DFT results

Task: estimate the r2SCAN on HSE06 geometries result for substitutional Ga on the Mg site next to substitutional N on the O site in rock salt MgO (charge -1, spin 1/2, about C4v symmetry, nucleus: Mg with 6 O at 2.02 to 2.11 Å, 4.24 Å from the atom with the most spin, mean of 4 alike) (remark: this charge is never the stable one; the isotropic part lacks core polarization).
Answer: isotropic HFCC of magnesium-25 -6.56 MHz and axial component b of the ²⁵Mg hyperfine tensor (A∥ = A_iso + 2b) -0.27 MHz